Computed values

With PET-MAD-S 1.6 (machine-learned potential), we obtain for rhombohedral potassium barium strontium iodide (K2BaSrI6) (No. 146) (remark: without LO-TO splitting) a highest zone-center phonon frequency of 118 cm-1.
With optB88-vdW, we obtain for cubic lanthanum aluminum oxide (La3AlO) (No. 221) (remark: without LO-TO splitting) a highest zone-center phonon frequency of 357 cm-1.
Calculations on tetragonal Ag2GeSn (No. 123) with MACE-MPA-0 (machine-learned potential) (remark: without LO-TO splitting) yield a highest zone-center phonon frequency of 112 cm-1.
Calculations on orthorhombic Cu-Au compound CuAu (No. 51) with N12 (remark: without LO-TO splitting) yield a highest zone-center phonon frequency of 193 cm-1.
With PBEsol, we obtain for cubic Sc-Rh-Zn compound ScRhZn4 (No. 216) (+1.2% [001] uniaxial strain) (remark: without LO-TO splitting) a highest zone-center phonon frequency of 345 cm-1.
Calculations on ZrSi2C3 (Imm2) (-2.4% biaxial strain in the (100) plane) with PBEsol (remark: without LO-TO splitting) yield a highest zone-center phonon frequency of 829 cm-1.
With PBEsol, we obtain for rhombohedral Pb2Ge2SeTe3 (No. 166) (remark: without LO-TO splitting) a highest zone-center phonon frequency of 155 cm-1.
With rVV10, we obtain for monoclinic LuBrI2 (No. 11) ((010) biaxial strain, ε = +0.75%) (remark: without LO-TO splitting) a highest zone-center phonon frequency of 156 cm-1.